First-principles data

## Al$_{6}$Ir$_{2}$CaSr (Amm2)
r²SCAN results
heat of formation: -0.6 eV atom⁻¹

## OsAc$_{2}$NaSe$_{6}$ (Fm$\bar{3}$m)
MS1 results
heat of formation: -0.9 eV atom⁻¹